Crystal, Case, Functional, pre-kick mean Ga-N bond length to the surface [Å], Ga-H bond length within the group before the kick [Å], Q_Bader(group) before recoil [e], Atoms-in-molecules (AIM) charge on the kicked Ga before the impulse [e], Mean Bader charge on the bonded N neighbors before the kick [e]
"GaN(0001), with H on three in four of the top Ga atoms", "recoil ejection of GaH from the surface, T = 0 K, supercell area 1.05 nm², outward normal recoil of the whole GaH species, with its Ga atom 1.55 Å deeper than the topmost atom and 3 Ga–N bonds to the surface", r2SCAN, 1.97, 1.55, 1.07, 1.43, -1.59